Computed values

| Formula | Space group | System | Method | Remark | Result |
|---|---|---|---|---|---|
| TiN (titanium nitride) | Fm-3m | [11-2]-oriented open step on the titanium-terminated (111) face, unreconstructed monolayer-height step, vicinal (153), L = 4.5 Å, edge termination ranked second in PBEsol energy at midway μ, lowest-coordinated atom 2-fold Ti, no excess or deficit of atoms, the Ti atom having 5 neighbours inside 2.53 Å | DFT (PBEsol) | - | outward displacement from the bulk position normal to the vicinal surface -0.03 Å; average bond length change relative to bulk -0.1 %; centroid of the occupied d-projected DOS with respect to E_F -3.13 eV |
| hydroxylated α-Al2O3(0001), with 15.3 bridging OH per nm² | - | band of the O-H stretch of hydrogen-bonded OH bonded to two Al and Ru (the lower in wavenumber of 2 such; one mode per cell) at the reacting site after the step O-H* + Ru(EtCp)2 → O-Ru(EtCp)* + EtCpH, 1.4 nm² cell | rev-vdW-DF2 | the product may have lower forms | average interatomic distance in the bonds that stretch 0.991 Å |
| amorphous In-Zn oxide (In:Zn = 2:1) | - | O atom (bonded to 2 In and 1 Zn; 3.17 Å from the defect) at interstitial H (charge -1; as H on metal; nearest metals In at 1.8 Å, In at 1.9 Å, In at 3.0 Å, In at 3.4 Å and Zn at 3.7 Å) | HSE06 on r²SCAN geometries | such values missed their lab check; a learned potential made the glass; usually not the lowest form at this charge; includes a lasting rearrangement of the glass | nuclear quadrupole coupling constant C_Q of ¹⁷O 5.00 MHz |
| Sn_Cu at the (211) twin boundary in θ-CuAl2 | - | 2.71 solute atoms/nm² | LAK + Landauer transport | the same calculation in r2SCAN missed its lab check on pure metals' clean boundaries; may include another fault beside the boundary; a lower, rearranged form isn't counted; may not be converged | added area-specific resistance vs. the undoped boundary 0.157 fΩ m²; ASR (area-specific resistance) 1.10 fΩ m²; ⟨R⟩, average electron reflection probability 50.7 %; Landauer–Büttiker conductance per unit area 0.4592 ×10¹⁵ S/m² |
| F-covered amorphous SiO2 (4.1 F atoms/nm²) | - | ligand transfer F* + HCOOH → HCOO* + HF, which hands HCOO to a top Si atom (originally bonded to 3 O and 1 F), surface unit cell of 1.45 nm² | transition-state theory on ωB97M-V//r²SCAN+rVV10 | r2SCAN+rVV10 missed its lab check on barriers; one patch of a glass that a learned potential made; the surface is metastable, as it has a lower form | log10 of the reaction rate per free site (s⁻¹) from the gas at 1 Torr and 150 °C -5.7; log10 of the reaction rate per free site (s⁻¹) from the gas at 1 Torr and 250 °C -4.5; log10 of the reaction rate per free site (s⁻¹) from the gas at 1 Torr and 350 °C -3.7; log10 of the first-order rate constant in s⁻¹ for reaction of the adsorbed reactant at 150 °C -1.4; log10 of the first-order rate constant in s⁻¹ for reaction of the adsorbed reactant at 250 °C 1.0; log10 of the first-order rate constant in s⁻¹ for reaction of the adsorbed reactant at 350 °C 2.7 |
| transition state for the gas-phase protolysis reaction SiCl(CH3)3 + HBr → SiBr(CH3)3 + HCl | - | reaction path with spin multiplicity 1 | ωB97X-D3(BJ) | - | r_Si–Cl (breaking bond) 2.59 Å; order of the breaking silicon-chlorine bond from Mayer analysis 0.46; r_H–Br (breaking bond) 1.84 Å; order of the breaking hydrogen-bromine bond from Mayer analysis 0.31; interatomic distance R(Si-Br) of the incipient bond 2.71 Å; Mayer bond order of the forming Si-Br bond 0.54 |
| rhombohedral perovskite lanthanum aluminate | - | B substitutional on La, chemical potentials referenced to the elemental phases | HSE06 hybrid DFT | a hybrid suits this metal reservoir poorly; not checked against measurements | formation energy (charge -2, Fermi level at VBM) 15.87 eV |
| SiO2/GaN structure with polar interfaces | - | O atom (bonded to 2 Si at 1.72 to 1.80 Å and 1 Ga at 1.96 Å; 0.8 Å from the defect's centre; 1.4 Å into the amorphous SiO2 from the interface at the N face (000-1) of GaN) at an O vacancy (charge +2; 1.7 Å into the amorphous SiO2 from the interface at the N face (000-1) of GaN) in a stack | r²SCAN ΔSCF on HSE06 geometries | atoms' shifts narrowly missed their lab check; one small model of the interface; atoms move off their sites | O 1s core-level shift with respect to the mean binding energy in the interior of a-SiO2 without the defect 2.34 eV |
| NiSi (nickel monosilicide) | Pnma | interstitial O (O_i) diffusion, highest TS for [010] diffusion, O coordination: 2 Si + 2 Ni | r2SCAN meta-GGA | - | partial charge on oxygen from Bader analysis -1.64 e; O Bader volume 9.8 Å³ |
| cubic indium phosphide | F-43m | Mn substitutional on In, global-minimum configuration found for each charge state | HSE06 hybrid DFT | - | hydrostatic strain-induced shift in formation energy for charge state q = -1 at ΔV/V = -1.5%, with E_F at the valence band maximum -40 meV; hydrostatic strain-induced shift in formation energy for charge state q = -1 at ΔV/V = +1.5%, with E_F at the valence band maximum 36 meV; ΔE_f at -2% biaxial strain in the (001) plane, lowest-energy defect orientation, q = -1, E_F = E_VBM -131 meV; ΔE_f at +2% biaxial strain in the (001) plane, lowest-energy defect orientation, q = -1, E_F = E_VBM -88 meV; formation energy at -1% strain under [110] uniaxial stress relative to the unstrained crystal, charge state -1, energetically most favourable orientation, Fermi level at the valence band maximum -64 meV; formation energy at +1% strain under [110] uniaxial stress relative to the unstrained crystal, charge state -1, energetically most favourable orientation, Fermi level at the valence band maximum -22 meV |
| monoclinic zirconia | P21/c | Os substitutional on Zr, charge state -3, total spin 1/2, approximate point group C1 | HSE06 hybrid DFT | this charge is never the stable one | total oxygen spin population 0.15 electrons; total osmium spin population 0.91 electrons; total zirconium spin population -0.06 electrons |
| Ga2O3 in the amorphous state | - | O atom (neighbours Ga at 1.83 Å (which has 4 O), Ga at 1.88 Å (4 O), Ga at 1.90 Å (4 O); 3.37 Å from the defect) at an O vacancy holding one H (charge -1; as H on metal; the missing O was bonded to 3 Ga; nearest metals Ga at 1.9 Å, Ga at 2.0 Å, Ga at 2.2 Å, Ga at 3.0 Å and Ga at 3.2 Å) | LAK on r²SCAN geometries | such values missed their lab check; a learned potential made the glass; metals trap two of the electrons | nuclear quadrupole coupling constant C_Q of ¹⁷O 5.49 MHz; quadrupole asymmetry parameter η 0.46 |